Relaxed structures from a DFT study of MeCpH adsorbed on Al-terminated D023-ZrAl3(110)

They can include metastable forms and reference structures, such as a clean host or a free molecule. Learned potentials proposed many of the starting structures, and made any amorphous part.

A slab (Al66C6H8Zr18), relaxed in rev-vdW-DF2 with the first 48 atoms held:
98
Lattice="12.1265 0 0 -0.2084 12.1247 0 0 0 27.5" pbc="T T F"
Al 6.063 0 6
Al 0.993 1.01 6
Al 8.05 2.021 6
Al 2.979 3.031 6
Al 10.036 4.042 6
Al 4.966 5.052 6
Al -0.104 6.062 6
Al 6.952 7.073 6
Al 1.882 8.083 6
Al 8.938 9.094 6
Al 3.869 10.104 6
Al 10.925 11.114 6
Al 3.529 0.505 7.417
Zr 10.662 1.439 7.417
Zr 5.437 2.602 7.417
Al 0.444 3.537 7.417
Al 7.502 4.546 7.417
Zr 2.508 5.481 7.417
Zr 9.41 6.644 7.417
Al 4.416 7.579 7.417
Al 11.474 8.588 7.417
Zr 6.481 9.523 7.417
Zr 1.256 10.685 7.417
Al 8.389 11.62 7.417
Al 6.063 0 8.834
Al 0.993 1.01 8.834
Al 8.05 2.021 8.834
Al 2.979 3.031 8.834
Al 10.036 4.042 8.834
Al 4.966 5.052 8.834
Al -0.104 6.062 8.834
Al 6.952 7.073 8.834
Al 1.882 8.083 8.834
Al 8.938 9.094 8.834
Al 3.869 10.104 8.834
Al 10.925 11.114 8.834
Zr 3.451 0.581 10.25
Al 10.584 1.516 10.25
Al 5.515 2.525 10.25
Zr 0.522 3.46 10.25
Zr 7.423 4.623 10.25
Al 2.43 5.558 10.25
Al 9.488 6.567 10.25
Zr 4.495 7.502 10.25
Zr 11.396 8.665 10.25
Al 6.403 9.599 10.25
Al 1.334 10.608 10.25
Zr 8.467 11.543 10.25
Al 6.059 0.008 11.585
Al 8.049 2.022 11.586
Al 10.04 4.038 11.585
Al -0.1 6.059 11.585
Al 1.882 8.083 11.586
Al 3.861 10.11 11.585
Al 1.007 1.022 11.735
Al 2.968 3.015 11.737
Al 4.978 5.064 11.709
Al 6.94 7.062 11.718
Al 8.949 9.105 11.717
Al 10.912 11.1 11.714
Zr 10.651 1.435 13.039
Zr 5.451 2.606 13.04
Zr 2.514 5.488 13.044
Zr 9.429 6.626 13.046
Zr 6.462 9.542 13.048
Zr 1.252 10.673 13.042
Al 3.416 0.616 13.412
Al 0.572 3.411 13.442
Al 7.452 4.609 13.415
Al 4.476 7.535 13.402
Al 11.411 8.636 13.411
Al 8.437 11.56 13.405
Al 6.044 0.023 14.236
Al 8.053 2.022 14.23
Al 10.062 4.021 14.233
Al -0.084 6.037 14.234
Al 1.881 8.079 14.23
Al 3.846 10.124 14.237
Al 4.991 5.094 14.495
Al 6.951 7.074 14.523
Al 8.939 9.095 14.524
Al 10.888 11.087 14.507
Al 0.92 0.941 14.727
Al 3.053 3.099 14.742
H 3.347 0.656 16.571
C 1.191 1.198 16.794
C 2.933 2.829 16.856
C 2.678 1.341 17.118
C 0.637 2.51 17.138
H 5.098 2.929 17.126
H 0.677 0.314 17.199
C 1.636 3.447 17.161
H 11.699 2.719 17.254
H 1.495 4.521 17.304
H 4.276 4.499 17.297
C 4.181 3.417 17.493
H 2.831 1.154 18.206
H 4.143 3.289 18.591

A slab (Al66C6H8Zr18), relaxed in rev-vdW-DF2 with the first 48 atoms held:
98
Lattice="12.1265 0 0 -0.2084 12.1247 0 0 0 27.5" pbc="T T F"
Al 6.063 0 6
Al 0.993 1.01 6
Al 8.05 2.021 6
Al 2.979 3.031 6
Al 10.036 4.042 6
Al 4.966 5.052 6
Al -0.104 6.062 6
Al 6.952 7.073 6
Al 1.882 8.083 6
Al 8.938 9.094 6
Al 3.869 10.104 6
Al 10.925 11.114 6
Al 3.529 0.505 7.417
Zr 10.662 1.439 7.417
Zr 5.437 2.602 7.417
Al 0.444 3.537 7.417
Al 7.502 4.546 7.417
Zr 2.508 5.481 7.417
Zr 9.41 6.644 7.417
Al 4.416 7.579 7.417
Al 11.474 8.588 7.417
Zr 6.481 9.523 7.417
Zr 1.256 10.685 7.417
Al 8.389 11.62 7.417
Al 6.063 0 8.834
Al 0.993 1.01 8.834
Al 8.05 2.021 8.834
Al 2.979 3.031 8.834
Al 10.036 4.042 8.834
Al 4.966 5.052 8.834
Al -0.104 6.062 8.834
Al 6.952 7.073 8.834
Al 1.882 8.083 8.834
Al 8.938 9.094 8.834
Al 3.869 10.104 8.834
Al 10.925 11.114 8.834
Zr 3.451 0.581 10.25
Al 10.584 1.516 10.25
Al 5.515 2.525 10.25
Zr 0.522 3.46 10.25
Zr 7.423 4.623 10.25
Al 2.43 5.558 10.25
Al 9.488 6.567 10.25
Zr 4.495 7.502 10.25
Zr 11.396 8.665 10.25
Al 6.403 9.599 10.25
Al 1.334 10.608 10.25
Zr 8.467 11.543 10.25
Al 6.059 0.005 11.586
Al 8.05 2.021 11.585
Al 10.043 4.036 11.583
Al -0.099 6.06 11.584
Al 1.883 8.084 11.585
Al 3.863 10.107 11.585
Al 1.008 1.025 11.739
Al 2.965 3.02 11.737
Al 4.981 5.064 11.719
Al 6.943 7.061 11.717
Al 8.949 9.102 11.717
Al 10.911 11.099 11.72
Zr 10.65 1.433 13.042
Zr 2.514 5.501 13.031
Zr 9.431 6.62 13.049
Zr 6.461 9.54 13.043
Zr 1.25 10.672 13.047
Zr 5.445 2.606 13.051
Al 3.411 0.619 13.407
Al 0.553 3.43 13.39
Al 7.451 4.607 13.409
Al 4.482 7.532 13.408
Al 11.41 8.631 13.411
Al 8.436 11.554 13.404
Al 6.045 0.012 14.238
Al 8.051 2.017 14.23
Al 10.053 4.02 14.236
Al -0.079 6.035 14.241
Al 1.882 8.081 14.228
Al 3.851 10.123 14.235
Al 5.003 5.091 14.522
Al 6.951 7.07 14.522
Al 8.938 9.092 14.521
Al 10.879 11.07 14.521
Al 0.901 0.906 14.744
Al 3.061 3.136 14.73
C 1.399 1.453 16.616
C 2.279 2.734 16.576
H 11.316 1.44 17.002
C 1.351 3.807 17.027
H 1.622 4.868 17.023
H 1.944 0.602 17.055
H 3.18 2.67 17.222
C 0.135 1.832 17.43
H 10.216 3.944 17.385
C 0.158 3.341 17.451
C 11.135 4.134 17.973
H 11.334 5.215 17.95
H 0.17 1.445 18.47
H 10.894 3.846 19.011

A slab (Al66C6H8Zr18), relaxed in rev-vdW-DF2 with the first 48 atoms held:
98
Lattice="12.1265 0 0 -0.2084 12.1247 0 0 0 27.5" pbc="T T F"
Al 6.063 0 6
Al 0.993 1.01 6
Al 8.05 2.021 6
Al 2.979 3.031 6
Al 10.036 4.042 6
Al 4.966 5.052 6
Al -0.104 6.062 6
Al 6.952 7.073 6
Al 1.882 8.083 6
Al 8.938 9.094 6
Al 3.869 10.104 6
Al 10.925 11.114 6
Al 3.529 0.505 7.417
Zr 10.662 1.439 7.417
Zr 5.437 2.602 7.417
Al 0.444 3.537 7.417
Al 7.502 4.546 7.417
Zr 2.508 5.481 7.417
Zr 9.41 6.644 7.417
Al 4.416 7.579 7.417
Al 11.474 8.588 7.417
Zr 6.481 9.523 7.417
Zr 1.256 10.685 7.417
Al 8.389 11.62 7.417
Al 6.063 0 8.834
Al 0.993 1.01 8.834
Al 8.05 2.021 8.834
Al 2.979 3.031 8.834
Al 10.036 4.042 8.834
Al 4.966 5.052 8.834
Al -0.104 6.062 8.834
Al 6.952 7.073 8.834
Al 1.882 8.083 8.834
Al 8.938 9.094 8.834
Al 3.869 10.104 8.834
Al 10.925 11.114 8.834
Zr 3.451 0.581 10.25
Al 10.584 1.516 10.25
Al 5.515 2.525 10.25
Zr 0.522 3.46 10.25
Zr 7.423 4.623 10.25
Al 2.43 5.558 10.25
Al 9.488 6.567 10.25
Zr 4.495 7.502 10.25
Zr 11.396 8.665 10.25
Al 6.403 9.599 10.25
Al 1.334 10.608 10.25
Zr 8.467 11.543 10.25
Al 8.055 2.019 11.584
Al 10.037 4.042 11.585
Al 12.017 6.066 11.585
Al 1.878 8.088 11.586
Al 3.869 10.104 11.585
Al 5.862 12.119 11.583
Al 1.009 1.022 11.719
Al 2.97 3.019 11.717
Al 4.976 5.06 11.717
Al 6.938 7.057 11.72
Al 8.953 9.108 11.738
Al 10.91 11.103 11.737
Zr 10.668 1.459 13.031
Zr 5.458 2.578 13.049
Zr 2.488 5.498 13.043
Zr 9.404 6.632 13.048
Zr 6.468 9.515 13.042
Zr 1.264 10.689 13.051
Al 3.479 0.565 13.409
Al 0.509 3.49 13.408
Al 7.437 4.59 13.411
Al 4.463 7.513 13.404
Al 11.355 8.704 13.409
Al 8.498 11.513 13.388
Al 8.075 1.993 14.241
Al 10.036 4.04 14.228
Al 12.005 6.082 14.235
Al 1.863 8.096 14.238
Al 3.87 10.1 14.229
Al 5.871 12.103 14.236
Al 1.03 1.049 14.521
Al 2.978 3.028 14.522
Al 4.966 5.051 14.521
Al 6.906 7.028 14.521
Al 8.845 8.991 14.747
Al 11.006 11.218 14.73
C 9.327 9.551 16.619
C 10.227 10.82 16.578
H 9.818 0.838 17.034
H 7.111 9.583 16.983
C 9.318 11.907 17.033
H 9.857 8.697 17.071
H 11.129 10.739 17.22
C 8.061 9.954 17.42
C 8.114 11.462 17.449
H 6.06 12.111 17.371
C 7.185 0.15 17.969
H 7.409 1.226 17.96
H 8.077 9.562 18.459
H 6.72 11.98 19.001

A slab (Al66C6H8Zr18), relaxed in rev-vdW-DF2 with the first 48 atoms held:
98
Lattice="12.1265 0 0 -0.2084 12.1247 0 0 0 27.5" pbc="T T F"
Al 6.063 0 6
Al 0.993 1.01 6
Al 8.05 2.021 6
Al 2.979 3.031 6
Al 10.036 4.042 6
Al 4.966 5.052 6
Al -0.104 6.062 6
Al 6.952 7.073 6
Al 1.882 8.083 6
Al 8.938 9.094 6
Al 3.869 10.104 6
Al 10.925 11.114 6
Al 3.529 0.505 7.417
Zr 10.662 1.439 7.417
Zr 5.437 2.602 7.417
Al 0.444 3.537 7.417
Al 7.502 4.546 7.417
Zr 2.508 5.481 7.417
Zr 9.41 6.644 7.417
Al 4.416 7.579 7.417
Al 11.474 8.588 7.417
Zr 6.481 9.523 7.417
Zr 1.256 10.685 7.417
Al 8.389 11.62 7.417
Al 6.063 0 8.834
Al 0.993 1.01 8.834
Al 8.05 2.021 8.834
Al 2.979 3.031 8.834
Al 10.036 4.042 8.834
Al 4.966 5.052 8.834
Al -0.104 6.062 8.834
Al 6.952 7.073 8.834
Al 1.882 8.083 8.834
Al 8.938 9.094 8.834
Al 3.869 10.104 8.834
Al 10.925 11.114 8.834
Zr 3.451 0.581 10.25
Al 10.584 1.516 10.25
Al 5.515 2.525 10.25
Zr 0.522 3.46 10.25
Zr 7.423 4.623 10.25
Al 2.43 5.558 10.25
Al 9.488 6.567 10.25
Zr 4.495 7.502 10.25
Zr 11.396 8.665 10.25
Al 6.403 9.599 10.25
Al 1.334 10.608 10.25
Zr 8.467 11.543 10.25
Al 6.058 0.005 11.586
Al 8.05 2.021 11.586
Al 10.043 4.035 11.583
Al -0.099 6.06 11.584
Al 1.883 8.084 11.585
Al 3.863 10.107 11.584
Al 1.008 1.024 11.738
Al 2.964 3.02 11.738
Al 4.981 5.064 11.719
Al 6.943 7.061 11.718
Al 8.949 9.102 11.717
Al 10.91 11.098 11.72
Zr 10.651 1.432 13.043
Zr 2.513 5.501 13.031
Zr 9.431 6.62 13.049
Zr 6.461 9.54 13.043
Zr 1.25 10.671 13.045
Zr 5.444 2.606 13.052
Al 3.412 0.618 13.405
Al 0.553 3.429 13.391
Al 7.451 4.607 13.41
Al 4.481 7.532 13.408
Al 11.409 8.631 13.41
Al 8.436 11.554 13.404
Al 6.044 0.012 14.239
Al 8.051 2.016 14.23
Al 10.053 4.02 14.237
Al -0.08 6.035 14.239
Al 1.882 8.081 14.228
Al 3.85 10.123 14.235
Al 5.002 5.091 14.523
Al 6.95 7.07 14.523
Al 8.938 9.092 14.521
Al 10.879 11.07 14.522
Al 0.903 0.903 14.741
Al 3.059 3.137 14.733
C 1.422 1.431 16.613
C 2.267 2.734 16.574
H 1.993 0.586 17.03
H 11.348 1.338 17.04
C 1.305 3.782 17.016
H 1.542 4.85 17.003
H 3.162 2.697 17.231
C 0.159 1.77 17.445
C 0.13 3.28 17.449
H 10.169 3.812 17.381
H 11.245 5.125 17.935
C 11.081 4.038 17.966
H 0.229 1.398 18.49
H 10.851 3.751 19.007
